Computed values

[CCSD(T)//PBE0-D3(BJ)] the gas-phase reaction Ag(NEt2) → AgH + EtN=CHMe (remark: not checked against measurements): molar enthalpy of reaction, Δ_rH_m, at 298 K = 34.6 kJ/mol
[PBE0-D3(BJ)//ωB97X-D3(BJ)] bimolecular oxidative-addition reaction between RhH(CO)3(g) and HI(g) producing RhH2I(CO)3(g) (remark: the same calculation in ωB97M-V missed its lab check on transition metals' reaction enthalpies; the path may end in a higher isomer of the product): H(products) − H(reactants) at 298 K = -81.0 kJ/mol